First-principles data

monoclinic SnBa₄TeBr₂ (P2/m, No. 10) by r²SCAN+rVV10 => solar absorptance αs (opaque) 76 %, daylight transmission at 10 nm thickness 65 %, hyperbolic spectral bandwidth Δ(ħω) 0.00 eV, average interband ε₂ between 800 and 2500 nm 5.1
tetragonal SrBa₂GeO (P4/mmm, No. 123) by r²SCAN+rVV10 => solar absorptance αs (opaque) 62 %, daylight transmission at 10 nm thickness 39 %, hyperbolic spectral bandwidth Δ(ħω) 0.00 eV, average interband ε₂ between 800 and 2500 nm 11
La2NiPN (P21/m) by r2SCAN => solar absorptance αs (opaque) 60 %, daylight transmission at 10 nm thickness 37 %, hyperbolic spectral bandwidth Δ(ħω) 0.00 eV, average interband ε₂ between 800 and 2500 nm 13
hexagonal La₅Si₃P (P6₃/mcm, No. 193) by r2SCAN => solar absorptance αs (opaque) 54 %, daylight transmission at 10 nm thickness 27 %, hyperbolic spectral bandwidth Δ(ħω) 0.00 eV, average interband ε₂ between 800 and 2500 nm 23
monoclinic Y₆C₃OS₂ (C2/m, No. 12) by r2SCAN => solar absorptance αs (opaque) 68 %, daylight transmission at 10 nm thickness 49 %, hyperbolic spectral bandwidth Δ(ħω) 0.00 eV, average interband ε₂ between 800 and 2500 nm 7.4
monoclinic SnMgP (C2/m, No. 12) by r²SCAN+rVV10 => solar absorptance αs (opaque) 66 %, daylight transmission at 10 nm thickness 50 %, hyperbolic spectral bandwidth Δ(ħω) 0.00 eV, average interband ε₂ between 800 and 2500 nm 4.5
orthorhombic AlCr₃B₄ (Pmmm, No. 47) by r2SCAN => solar absorptance αs (opaque) 46 %, daylight transmission at 10 nm thickness 24 %, hyperbolic spectral bandwidth Δ(ħω) 0.00 eV, average interband ε₂ between 800 and 2500 nm 44
monoclinic TiSeS (P2/m, No. 10) by r²SCAN+rVV10 => solar absorptance αs (opaque) 60 %, daylight transmission at 10 nm thickness 43 %, hyperbolic spectral bandwidth Δ(ħω) 0.00 eV, average interband ε₂ between 800 and 2500 nm 12